crystal; space group; case; theory; electron work function [eV]
Ta2Nb2Re3; I4/mmm; (107) surface; DFT (PBEsol); 4.73
Hf2Al5Si; P-4m2; (111) surface; DFT (r2SCAN); 4.14
DyTaN2; Pnma; (112) surface; DFT (r2SCAN); 3.62
tetragonal GaCd4Hg2Li; I4/mcm, No. 140; (211) facet; DFT (r2SCAN); 3.96
K3Sr2P; P-3m1; (0001) surface; DFT (r2SCAN); 2.39
Mo2B; Fddd; (012) surface; DFT (r2SCAN); 4.37
tetragonal ordered Mg0.2Cd0.8Cu; P4/m, No. 83; (310) facet; DFT (r2SCAN); 4.36
Cu3Ge5P6; I-43m; (100) surface; r2SCAN+rVV10; 4.91
Ge2SbO6; P-31m; (10-12) surface; r2SCAN+rVV10; 5.71
IrAlSi6; R-3; (02-21) surface; DFT (r2SCAN); 4.45
tetragonal Sc2SiS; I4_1/amd, No. 141; (001) facet; DFT (r2SCAN); 4.17
Nb3W; Cmme; (010) surface; DFT (r2SCAN); 4.60